When ZrGa (space group R-3m) is calculated with DFT-r2SCAN, the net magnetization is 0.0 μB/atom.
When PN2H (space group C2) is calculated with DFT-PBE, the net magnetization is 0.0 μB/atom.